Computed values

MgScZr2N (space group P4/mmm) by HSE06 hybrid DFT → lowest zone-centre optic mode frequency (negative when imaginary) 192.0 cm⁻¹
monoclinic Ga$_2$O$_3$, +2.4% equibiaxial strain in (100), other strain components zero by r2SCAN meta-GGA → lowest zone-centre optic mode frequency (negative when imaginary) 107.1 cm⁻¹, average electronic part of the relative permittivity 3.873, mean long-wavelength refractive index 1.968; vs expt.: unstrained Ga2O3 (C2/m): electronic permittivity 3.7 (square of refractive index); unstrained Ga2O3 (β, C2/m): refractive index 1.95 (at 800 nm, approximate, anisotropy very small)
CaMnF$_6$ (space group R$\bar{3}$, #148), +1% (0001) biaxial strain by SevenNet-l3i5 (machine-learned potential) → lowest zone-centre optic mode frequency (negative when imaginary) 38.70 cm⁻¹
AgAcPb2Se4 (space group I4/mmm) by r2SCAN meta-GGA → lowest zone-centre optic mode frequency (negative when imaginary) -38.11 cm⁻¹
Ca2Pb3O8 (space group C2/m) by DFT (PBEsol) → lowest zone-centre optic mode frequency (negative when imaginary) 72.47 cm⁻¹, average electronic part of the relative permittivity 4.673, mean long-wavelength refractive index 2.162
In$_4$As$_2$PSb (space group I$\bar{4}$, #82), +2% (001) biaxial strain by DFT (PBEsol) → lowest zone-centre optic mode frequency (negative when imaginary) 48.92 cm⁻¹
Cd$_2$SeTe (space group P3m1, #156) by DFT-LDA → lowest zone-centre optic mode frequency (negative when imaginary) 29.12 cm⁻¹
AgCu$_2$ (space group I4/mcm, #140) by DFT (PBEsol) → lowest zone-centre optic mode frequency (negative when imaginary) -83.74 cm⁻¹
Ca2NBr (space group R3m) by r2SCAN meta-GGA → lowest zone-centre optic mode frequency (negative when imaginary) 88.06 cm⁻¹, average κ$_L$ at 300 K 5.178 W/m·K, κ$_L$ perpendicular to c at 300 K 6.320 W/m·K, κ$_{ph}$ ∥ c at 300 K 2.894 W/m·K, directionally averaged lattice thermal conductivity at 300 K without isotope scattering 5.247 W/m·K
MnIn$_{12}$ (space group Im$\bar{3}$, #204) by SevenNet-l3i5 (machine-learned potential) → lowest zone-centre optic mode frequency (negative when imaginary) 22.18 cm⁻¹
PbVO$_2$H (space group P4/mmm, #123), lattice fixed to that of BaVO$_2$H by SOGGA → lowest zone-centre optic mode frequency (negative when imaginary) -44.20 cm⁻¹
NaLaSe$_2$ (space group R$\bar{3}$m, #166) by DFT (PBEsol) → lowest zone-centre optic mode frequency (negative when imaginary) 109.1 cm⁻¹, average κ$_L$ at 300 K 2.869 W/m·K, κ$_L$ perpendicular to c at 300 K 3.671 W/m·K, κ$_{ph}$ ∥ c at 300 K 1.265 W/m·K, directionally averaged lattice thermal conductivity at 300 K without isotope scattering 2.904 W/m·K
RbNaMgO2 (space group C2/c), +1.5% biaxial strain in the (001) plane by r²SCAN+D3(BJ) → lowest zone-centre optic mode frequency (negative when imaginary) 59.84 cm⁻¹, average electronic part of the relative permittivity 2.832, mean long-wavelength refractive index 1.683
Co$_2$Zn$_2$Ge (space group P$\bar{3}$m1, #164) by HSE06 hybrid DFT → lowest zone-centre optic mode frequency (negative when imaginary) 118.7 cm⁻¹
ScSb$_2$Se$_2$S$_2$Br (space group C2/m, #12), under uniaxial strain of +2% in the [010] direction, other dimensions fixed by rVV10 → lowest zone-centre optic mode frequency (negative when imaginary) 43.82 cm⁻¹
InAl$_2$GaBAs$_5$ (space group Cm, #8) by HSE06 hybrid DFT → lowest zone-centre optic mode frequency (negative when imaginary) 56.22 cm⁻¹
wurtzite InSb, uniaxially strained by +1.5% along [0001] by DFT-LDA → lowest zone-centre optic mode frequency (negative when imaginary) 30.86 cm⁻¹
N$_2$SeS$_2$O$_2$ (space group C2/c, #15), P = 0.5 GPa by PET-OMat-S+D3(BJ) (machine-learned potential) → lowest zone-centre optic mode frequency (negative when imaginary) 47.85 cm⁻¹
SrSnV$_2$O$_8$ (space group P$\bar{3}$m1, #164) by PET-OMat-S (machine-learned potential) → lowest zone-centre optic mode frequency (negative when imaginary) -53.13 cm⁻¹
YLu$_2$F$_3$Br$_6$ (space group C2/m, #12), uniaxially strained by -1% along [001] by HSE06+D3(BJ) → lowest zone-centre optic mode frequency (negative when imaginary) 41.36 cm⁻¹
AlP (space group P4$_2$/mnm, #136) by BLYP → lowest zone-centre optic mode frequency (negative when imaginary) 64.48 cm⁻¹
Mg$_4$SeTe$_3$ (space group I$\bar{4}$2m, #121), +0.8% (001) biaxial strain by DFT (PBEsol) → lowest zone-centre optic mode frequency (negative when imaginary) 55.81 cm⁻¹, average electronic part of the relative permittivity 5.440, mean long-wavelength refractive index 2.333, double refraction (n$_e$ − n$_o$) -0.001
RbNa2AgO2 (space group Pnnm), on the lattice of RbNa2AuO2 by r2SCAN meta-GGA → lowest zone-centre optic mode frequency (negative when imaginary) 41.98 cm⁻¹
Sn$_3$Pb$_2$Si$_3$ (space group Amm2, #38), P = 3 GPa by MACE-MPA-0 (machine-learned potential) → lowest zone-centre optic mode frequency (negative when imaginary) 20.63 cm⁻¹